DFT results

| compound | space group | case | theory | remark | result |
|---|---|---|---|---|---|
| Ca2Pd3AuGa4 intermetallic | P-4m2 | neutral palladium vacancy (4-fold site), 30-atom host supercell, chemical potentials taken from the elemental phases | r²SCAN+SOC | doubtful: it includes the strain energy of another functional's geometry | defect formation energy 1.37 eV |
| selenium monosulfide | P2_12_12_1 | chlorine dopant on a selenium site (site 2 of 2), 1 in every 16 substituted | MACE-MPA-0+D3(BJ) (machine-learned potential) | - | substitution energy -0.18 eV |